Calculated properties

Ti2NbCu2Zn2 in C2/m by r2SCAN meta-GGA → Cu–Cu nearest-neighbor distance 2.47 Å, Cu–Zn nearest-neighbor distance 2.55 Å, Ti–Cu nearest-neighbor distance 2.58 Å, Nb–Cu nearest-neighbor distance 2.67 Å
monoclinic PdZrTe3 in P2_1/m by r²SCAN+rVV10 → Pd–Te nearest-neighbor distance 2.65 Å, Zr–Te nearest-neighbor distance 2.85 Å
Mg2Nb2Ir3 in R-3m by r2SCAN meta-GGA → Nb–Ir nearest-neighbor distance 2.61 Å, Mg–Ir nearest-neighbor distance 2.80 Å
rhombohedral Sc2S3 in R-3c by r2SCAN meta-GGA → Sc–S nearest-neighbor distance 2.55 Å
orthorhombic SrNi10P6 in Cmce by r2SCAN meta-GGA → Ni–P nearest-neighbor distance 2.16 Å, Sr–P nearest-neighbor distance 3.18 Å
monoclinic Mn3O2F4 in C2/m by r²SCAN+U → Mn–O nearest-neighbor distance 1.84 Å, Mn–F nearest-neighbor distance 1.97 Å
rhombohedral CoSc7I12 in R-3 by r²SCAN+rVV10 → Co–Sc nearest-neighbor distance 2.42 Å, Sc–I nearest-neighbor distance 2.89 Å
SrSn3S4 in Pm by r²SCAN+rVV10 → Sn–S nearest-neighbor distance 2.54 Å, Sr–S nearest-neighbor distance 2.99 Å